Simulation summary

crystal	symmetry	system	theory	mean distance to the nearest neighbour [Å]	distance between the film's outermost nuclei [Å]	shortest distance between two atoms [Å]
ThCd$_2$ intermetallic	P6/mmm	(11$\bar{2}$0) face, 12.6 Å film	r2SCAN	3.066	10.48	2.845
magnesium cadmium zinc telluride (MgCd$_3$ZnTe$_5$)	R3m	(11$\bar{2}$0) face, 4.5 Å film	PBEsol	2.686	2.883	2.560